Computed values

At the DFT (PBEsol) level, trigonal ordered Mg₀.₅Zn₀.₅O [P3m1] shows an a-axis length of 3.263 Å, a c-axis lattice parameter of 15.44 Å, a ρ_calc of 4.258 g/cm3, a nearest-neighbor distance averaged over all atoms of 1.973 Å, a distance from oxygen to the closest atom in its first coordination shell of 1.962 Å and a maximum first-shell bond length around oxygen of 1.993 Å.

According to DFT-LDA, orthorhombic Sb₃B₅N₈ [Pmm2] (at 1 GPa) has a theoretical bandgap energy of 0.00 eV.

At the mBJ level, triclinic Si₃GeP₄SeO [P1] shows an electron effective mass m* of 0.37 m_e.

At the r2SCAN meta-GGA level, hexagonal ordered GaSe₀.₅S₀.₅ [P6̄m2] (P-6m2 order with 0% unlike pairs) (remark: doubtful: it includes the strain energy of another functional's geometry) shows an energy difference ΔE with respect to the P6̄m2 arrangement having 33% dissimilar-atom pairs of 0.154 meV per atom.

At the DFT (PBEsol) level, orthorhombic ordered TiSi₀.₅Ge₀.₅ [Pmmm] shows a wavenumber of the lowest-lying optical phonon at the Brillouin zone centre (negative if imaginary) of 91.31 1/cm.

At the DFT (PBE) level, TaWS8 [P422] shows a wavenumber of the lowest-lying optical phonon at the Brillouin zone centre (negative if imaginary) of -115.6 1/cm.

According to DFT (PBEsol), Ba3CdF8 [Pm] has a distance from barium to the closest atom in its first coordination shell of 2.488 Å and a maximum first-shell bond length around barium of 3.019 Å.

According to DFT (PBEsol), trigonal RuCoPtSi₆ [P3̄m1] (P-3m1 order with 33% unlike pairs) has a ρ_calc of 6.730 g/cm3, a nearest-neighbor distance averaged over all atoms of 2.349 Å, an a-axis length of 3.863 Å and a c-axis lattice parameter of 19.99 Å.